DFT results

germanium adatom on a free-standing trigonal-prismatic (2H) MoTe2 monolayer by rev-vdW-DF2 (remark: not checked against measurements) -> binding energy of the free neutral atom to the sheet (positive if bound) 1.29 eV